{"formula": "L12 Pt₃V", "case": "point defect Fe_{Pt}, 1 in every 24 substituted", "xc": "DFT (PBEsol)", "remark": "doubtful", "density of states within about 0.4 eV of the Fermi level [states/eV per atom]": 0.976, "spin polarisation near the Fermi level [%]": 66.50, "net spin moment of the cell [μB]": 7.534, "largest spin moment on one atom [μB]": 2.515}
{"formula": "NiRuW₂", "sg": "P4/mmm", "xc": "DFT (LDA)", "density of states within about 0.4 eV of the Fermi level [states/eV per atom]": 0.622}